Calculated properties

We ran r²SCAN+rVV10 on LaSrPSe in #160 and found that its VB1–VB2 splitting is 0.00 eV.
We ran r²SCAN+rVV10 on Y2In2SeS3 in P3m1 and found that its shear modulus is 25.2 GPa, its tensile modulus is 63.8 GPa, its ν is 0.27, its density is 4.66 g/cm3, its bulk modulus (K) is 45.6 GPa and its universal anisotropy index A^U is 0.07.
We ran r²SCAN+rVV10 on TlRbTeCl6 in #163 and found that its volume is 33.1 Å^3/atom.
We ran r²SCAN+rVV10 on GaHgCl3 in #4 and found that its mean atoms-in-molecules (AIM) basin volume for Hg is 29.0 Å³, its mean atoms-in-molecules (AIM) basin volume for Ga is 12.7 Å³ and its mean atoms-in-molecules (AIM) basin volume for Cl is 28.3 Å³.